{"formula": "Si-Si bond scission of SiH3-SiH3 by water in aqueous solution (silicon cluster model)", "case": "associative reaction in pure water with 6 more waters included explicitly", "xc": "DLPNO-CCSD(T)/CBS//B3LYP-D4 plus ωB97M-V/SMD solvation", "remark": "this method missed its lab check", "maximum Gibbs energy rise from the reactants or any minimum to a later transition state at 25 °C [kJ/mol]": 136.1, "log10 of the Eyring rate constant per bond (s⁻¹) in pure water at 25 °C": -11.0}
{"formula": "zincblende aluminum arsenide", "case": "complex formed by H in an interstitial position and the As vacancy, charge +2, atom: Al with 3 As at 2.39 to 2.40 Å, 2.9 Å from the defect", "xc": "PBEsol ΔSCF on r2SCAN geometries", "remark": "such values missed their lab check, which had only other elements; one k-point can split like atoms by about 0.3 eV", "Al 2p core-electron binding energy shift (ΔCEBE) relative to the pristine lattice [eV]": 1.13}